First-principles data

crystal, system, functional, remark, result
bond-switching model of amorphous SiO2 at normal density, "one HCl molecule, at one cell's bottleneck, in a ring of 7 Si and 7 O atoms, centred 2.13 Å from the nearest atom of the undisturbed glass, closest contact H to O 1.65 Å", r2SCAN on r2SCAN+rVV10 geometries, not checked against measurements; the glass is a bond-switching model, "activation energy for permeation, from the gas phase to the top of the easiest path through the glass 1.67 eV; diffusion activation energy ED (maximum along the most favourable pathway through the glass, measured from the most stable site) 1.88 eV"
amorphous As2Se3, "one He atom, at one cell's bottleneck, centred 2.15 Å from the nearest atom of the undisturbed glass, closest contact He to Se 2.62 Å", r2SCAN+rVV10, "not checked against measurements; a learned potential made the glass; the top is approximate, as no saddle converged", "activation energy for permeation, from the gas phase to the top of the easiest path through the glass 0.48 eV; diffusion activation energy ED (maximum along the most favourable pathway through the glass, measured from the most stable site) 0.44 eV; zero-point vibrational energy correction to the permeation barrier height 0.04 eV"
BSG dielectric containing four boron atoms per 15 silicon atoms (represented by Si30B8O72), "one HF molecule, at one cell's bottleneck, in a ring of 6 Si, 2 B and 8 O atoms, centred 2.03 Å from the nearest atom of the undisturbed glass, closest contact H to O 1.54 Å", r2SCAN+rVV10, not checked against measurements; the glass is a bond-switching model, "activation energy for permeation, from the gas phase to the top of the easiest path through the glass 0.09 eV; diffusion activation energy ED (maximum along the most favourable pathway through the glass, measured from the most stable site) 0.65 eV; zero-point vibrational energy correction to the permeation barrier height 0.09 eV"
GeO2 in the amorphous state, "one triplet O2 molecule, at one cell's bottleneck, in a ring of 7 Ge and 7 O atoms, centred 2.24 Å from the nearest atom of the undisturbed glass, closest contact O to O 2.53 Å", rev-vdW-DF2 on r2SCAN+rVV10 geometries, not checked against measurements; a learned potential made the glass; the search can miss sites where the gas takes an electron or reacts, "activation energy for permeation, from the gas phase to the top of the easiest path through the glass 0.54 eV; diffusion activation energy ED (maximum along the most favourable pathway through the glass, measured from the most stable site) 0.76 eV"
GeSe2 in the amorphous state, "one HCl molecule, in the limiting constriction of one cell, whose centre lies 2.19 Å from the nearest atom of the undistorted network, shortest contact 2.04 Å for H···Se", rev-vdW-DF2 on r2SCAN+rVV10 geometries, not checked against measurements; a learned potential made the glass, "activation energy for permeation, from the gas phase to the top of the easiest path through the glass 0.38 eV; diffusion activation energy ED (maximum along the most favourable pathway through the glass, measured from the most stable site) 0.86 eV"
TiSi2O6 in the amorphous state, "one Xe atom, at one cell's bottleneck, in a ring of 3 Ti, 6 Si and 9 O atoms, centred 1.66 Å from the nearest atom of the undisturbed glass, closest contact Xe to Ti 2.81 Å", rev-vdW-DF2 on r2SCAN+rVV10 geometries, not checked against measurements; a learned potential made the glass, "activation energy for permeation, from the gas phase to the top of the easiest path through the glass 2.17 eV; diffusion activation energy ED (maximum along the most favourable pathway through the glass, measured from the most stable site) 2.32 eV"